Calculated properties

Task: estimate the DFT-PBEsol result for hexagonal BaFe₂Al₉ (P6/mmm, no. 191).
Answer: formation energy -0.3 eV/atom

Task: estimate the PW91 result for the (100) surface of Ag3Sb (Pmmn) (12.0 Å film) (remark: doubtful: it includes the strain energy of another functional's geometry).
Answer: surface energy 0.4 J/m2

Q: What does DFT-PBE give for the neutral point defect v_Ni (site 3 of 3) in hexagonal HfZrNi₂Al₂ (P6̄2m, no. 189) (supercell size: 36 atoms)?
A: The density of states within about 0.4 eV of the Fermi level is 0.540 states/eV per atom.

Q: What does DFT (r2SCAN) give for the point defect Zr_Ti in orthorhombic Ti₂CoNiSi₈ (Cmmm, no. 65) (1/4 substitution) (remark: doubtful: it includes the strain energy of another functional's geometry)?
A: The substitution energy is 0.0 eV.

Task: estimate the DFT (LDA) result for Ga4SbAs2P (P-42m).
Answer: highest zone-centre vibration of the computed cell 334.2 cm⁻¹ and energy of mixing from Ga4As3P and Ga4Sb3P in the P-43m structure 19.30 meV/atom

Task: estimate the DFT-PBE result for tetragonal BaCaMoWO₈ (I4̄, no. 82).
Answer: electron effective mass 2.40 m_e

Q: What does rSCAN give for trigonal SnGe₂SeTe₂(112̄0) surface (P3m1, no. 156) (slab thickness = 8.4 Å)?
A: The ionization potential is 4.8 eV.

Task: estimate the DFT-PBE result for Al substituting for Ga (site 3 of 3) in InGa3As2Sb2 (P3m1) (under +1.6% of biaxial strain in the (0001) plane, 1 in 12).
Answer: substitution energy -0.2 eV

Task: estimate the DFT (r2SCAN) result for θ-Al₂Cu(101) surface (slab thickness = 9.4 Å).
Answer: surface energy 1.2 J/m2

Q: What does DFT (r2SCAN) give for triclinic In₂Ga₄P₂Sb₃As (P1, no. 1)?
A: The theoretical band gap is 0.5 eV.

Task: estimate the DFT-PBE result for hexagonal Ni₂SeS (P6̄m2, no. 187).
Answer: lattice constant a 3.569 Å, lattice constant c 5.246 Å, density 6.554 g/cm³, mean distance to the nearest neighbour 2.429 Å and shortest distance between two atoms 2.415 Å

Q: What does DFT-PBE give for a neutral O vacancy (site 2 of 2) in Y4AsO4Cl (P2/m) (30-atom cell)?
A: The mean outward shift of the defect site's first shell of neighbours is 0.053 Å and the largest shift of a host atom is 0.077 Å.

Task: estimate the DFT-PBE result for hexagonal MnCoPb(112̄0) surface (P6₃/mmc, no. 194) (slab thickness = 9.0 Å).
Answer: mean distance to the nearest neighbour 2.568 Å, distance between the film's outermost nuclei 8.521 Å and shortest distance between two atoms 2.513 Å

Q: What does SevenNet-0 (machine-learned potential) give for the neutral point defect v_Al in orthorhombic ScAlN₂ (Pna2₁, no. 33) (32-atom supercell, referenced to the pure elements)?
A: The formation energy is 8.5 eV.

Q: What does DFT-PBE give for rock-salt niobium monocarbide(001) surface (slab thickness = 11.1 Å)?
A: The density of states within about 0.2 eV of the Fermi level is 0.361 states/eV per atom.

Task: estimate the DFT (LDA) result for the point defect B_C (site 2 of 2) in trigonal Si₂CGe (P3m1, no. 156) (dopant: B, 12.5%) (remark: doubtful).
Answer: density of states within about 0.4 eV of the Fermi level 0.125 states/eV per atom